DFT results

Q: What does ωB97M-V/SMD//B3LYP-D4 give for the aqueous cleavage of the Si-Ge bond of Si(OSiH3)3-GeH3 (a cluster model of SiGe under its native oxide) by water (3 further explicit waters, in pure water, associative path) (remark: this method missed its lab check)?
A: The electronic energy of the reactant complex relative to the separated reactants is -28.4 kJ/mol, the electronic energy of the first transition state relative to the separated reactants (Si-O forms) is 2.2 kJ/mol, the electronic energy of the first intermediate relative to the separated reactants (adduct) is -0.5 kJ/mol, the electronic energy of the second transition state relative to the separated reactants (Si-Ge breaks and H transfer) is 39.7 kJ/mol, the electronic energy of the second intermediate relative to the separated reactants (with the bond broken and a new group on the center) is 1.3 kJ/mol and the electronic energy of the third transition state relative to the separated reactants (H transfer) is 6.0 kJ/mol.

Q: What does HSE06 ΔSCF on r2SCAN+rVV10 geometries give for a surface O atom (bonded to 3 Hf, and to Cl of the adsorbate; 2.5 Å below the adsorbate-free surface's top heavy atom) beside intact adsorbed ClF3 on OH-terminated amorphous HfO₂ (6.7 OH nm⁻²) (coverage 0.84 per nm²) (remark: its lab check passed, but had no case like this; one small patch, and a learned potential made the glass; at best metastable, as a reacted form is lower)?
A: The core-level O 1s binding energy (from the vacuum level of the adsorbate-free surface, calibrated to one measured line) is 535.17 eV and the core-level O 1s binding-energy shift (relative to the substrate's own line) is 0.82 eV.

Q: What does r2SCAN+rVV10 give for B on the Se site (B_Se) in orthorhombic GeAsSe (space group Pnna, no. 52)?
A: The distance from the B atom to its nearest neighbour, Ge (charge +1) is 2.00 Å, the displacement of the B atom from the lattice site (charge +1) is 1.50 Å, the distance from the B atom to its nearest neighbour, Ge (charge 0) is 2.04 Å, the displacement of the B atom from the lattice site (charge 0) is 1.52 Å, the distance from the B atom to its nearest neighbour, Ge (charge -1) is 2.04 Å and the displacement of the B atom from the lattice site (charge -1) is 1.55 Å.

Q: What does ωB97X-D3(BJ) give for gaseous SbO(OH) (name: hydroxooxoantimony)?
A: The zero-point energy is 0.434 eV.

Q: What does CCSD(T)//ωB97X-D3(BJ) give for the formation of the CH₂FCF₂⁺/F⁻ ion pair in electron collisions with free CH₂FCF₃ molecules (parent molecule: 1,1,1,2-tetrafluoroethane) (remark: not checked against measurements)?
A: The thermochemical threshold energy at 0 K is 10.37 eV.

Q: What does ωB97M-V//ωB97X-D3(BJ) give for gaseous Sc(SH)2⁻ (singlet, anion of: bis(sulfanyl)scandium)?
A: The electronic energy of the triplet relative to the singlet is 0.48 eV.

Task: estimate the RPBE//r2SCAN+rVV10 result for the removal of one surface atom as Ni(g) on initially bare NiAl(110), after adsorbing 4.3 O per nm² (0.92 nm² cell) (remark: not checked against measurements; an upper bound).
Answer: removal energy (at the easiest site found, with any ligands taken from the surface) 4.79 eV

Task: estimate the harmonic transition-state theory on r2SCAN+rVV10//rev-vdW-DF2 result for the elementary step *CN → *C + *N on Ru(0001) in the presence of 3.9 preadsorbed CN per nm² (1.02 nm² cell) (remark: the same calculation in rev-vdW-DF2 missed its lab check on clean surfaces' barriers).
Answer: log10 of the forward rate constant in s⁻¹ (200 °C) -3.6, log10 of the forward rate constant in s⁻¹ (300 °C) -0.8, log10 of the forward rate constant in s⁻¹ (400 °C) 1.1 and log10 of the backward rate constant in s⁻¹ (300 °C, per site at unit coverages) -5.5

Task: estimate the GGA-PBEsol result for hexagonal CuLi₂As (space group P6₃/mmc, no. 194) (r2SCAN structure).
Answer: product ρλ of resistivity and mean free path (constant mean free path, along a) 37.5 ×10⁻¹⁶ Ω m², product ρλ of resistivity and mean free path (constant mean free path, along c) 128 ×10⁻¹⁶ Ω m² and product ρλ of resistivity and mean free path (constant mean free path, from the conductivity's mean over directions) 49.1 ×10⁻¹⁶ Ω m²

Task: estimate the HISS result for interstitial H near the a-SiO₂/a-InGaZnO₄ interface in structure model 2 (0.4 Å into the amorphous SiO2 from interface 2, bonded to 1 O at charge +1, bonded to 1 Zn at charge -1, Fermi level at the VBM of amorphous InGaZnO4, against H2 molecules) (remark: one site in one model; its depth differs with its charge; not checked against measurements).
Answer: formation energy (charge +1) -3.87 eV and formation energy (charge -1) 3.97 eV

Task: estimate the RPBE//rev-vdW-DF2 result for ScBr₃* + AlCl₂* -> AlBrCl₂* + ScBr₂* on Al/Sc-terminated Al₃Sc (111) (remark: this method puts whole depositions too far uphill).
Answer: reaction energy (each species adsorbed separately) 0.87 eV

Task: estimate the transition-state theory on r2SCAN+rVV10 result for the reaction BuCCH → C6H9* + H* (by C-H scission, opening one of the surface's Si-N bonds; BuCCH = 1-hexyne) on a-Si₃N₄ surface bearing 4.3 NH₂ groups and 4.3 NH groups per nm² (1.16 nm² cell, gas at 10 Pa) (remark: this method missed its lab check on sticking probabilities; its edge-sharing tetrahedra may be unusually reactive; one patch of a glass that a learned potential made; the product can fall back, so it assumes a further step that takes 1 s; the slab has a lower form).
Answer: log10 of the net rate per site in s⁻¹, ignoring competing reactions (150 °C) -11.9, log10 of the net rate per site in s⁻¹, ignoring competing reactions (250 °C) -9.9, log10 of the net rate per site in s⁻¹, ignoring competing reactions (350 °C) -10.0 and log10 of the net rate per site in s⁻¹, ignoring competing reactions (450 °C) -10.4

Q: What does transition-state theory on HSE06-D3(BJ)//r2SCAN+rVV10 with a CCSD(T) cluster correction give for the etch step (*O)SiF3 + H2O(g) → *OH + SiF3(OH)(g) (H2O breaking the last Si-O back bond; once the site has reacted with 2 HF) on α-cristobalite SiO2(101) with 4.9 F per nm² (1.63 nm² cell) (remark: r2SCAN+rVV10 missed its lab check on barriers)?
A: The log10 of the rate of crossing the barrier in s⁻¹ (from the gas at 1 Torr, per free site, 25 °C) is -15.1, the log10 of the rate of crossing the barrier in s⁻¹ (from the gas at 1 Torr, per free site, 250 °C) is -7.9, the log10 of the rate of crossing the barrier in s⁻¹ (from the gas at 1 Torr, per free site, 600 °C) is -3.9, the log10 of the rate constant of crossing the barrier in s⁻¹ (from the adsorbed state, 25 °C) is -12.1, the log10 of the rate constant of crossing the barrier in s⁻¹ (from the adsorbed state, 250 °C) is -1.8 and the log10 of the rate constant of crossing the barrier in s⁻¹ (from the adsorbed state, 600 °C) is 3.7.

Task: estimate the r2SCAN + Landauer transport result for the C11b MoSi₂(110) homojunction with an interfacial fluorine coverage of 11.3 atoms/nm² (listed from the bottom up, close-packed rows parallel) (remark: this method missed its lab check on sharp joins of pure metals; an idealized interface; sensitive to the cell, as the crystal has few channels).
Answer: specific resistance 645 fΩ m², mean electron reflection probability 98.6 % and Landauer conductance per area 0.001530 ×10¹⁵ S/m²

Q: What does r2SCAN+rVV10 give for the reaction [C2H5O]* + MoO2Cl2 → Cl* + [C2H5O]MoO2Cl at a full inhibitor layer of ethanol (bound by EtOH → C2H5O* + ½ H2; 4.7 per nm²) on bare Cu(111) slab (1.48 nm² cell)?
A: The reacting Mo-O distance at the transition state is 2.01 Å, the reacting Mo-Cl distance at the transition state is 3.75 Å and the reacting Cl-Cu distance at the transition state is 2.26 Å.

Task: estimate the scalar-relativistic r2SCAN result for an isolated Cr⁰–I⁰ atom pair (lowest electronic state found, head-on collision, by centre-of-mass energy) (remark: not checked against measurements).
Answer: distance of closest approach (at 1000 eV) 0.617 Å and distance of closest approach (at 3000 eV) 0.4379 Å